According to HSE06 at r²SCAN's lattice, a nitrogen–silicon defect pair (N_i–Si_Al) in wurtzite aluminum nitride [P63mc, hexagonal] (charge 0, Cs symmetry, local vibrational mode: the highest of 2, an asymmetric N-N-Si stretch) has a harmonic vibrational frequency of 1255 cm-1. At the DD-RSH-CAM level, argon in an interstitial position (Ar_i) in galena (lead sulfide) [Fm-3m, cubic] (remark: a lower state may be missing; this method missed its lab check) shows an only stable charge state of 0.00 e.